Computed values

Task: estimate the DFT (PBEsol) result for grain boundary diffusion of Au along the Σ5 (310)[001] symmetric tilt grain boundary in fcc Rh (remark: the same calculation in r2SCAN missed its lab check).
Answer: E<sub>segr</sub> vs the solute in its ground-state site in bulk Rh (<0 = bound) -0.64 eV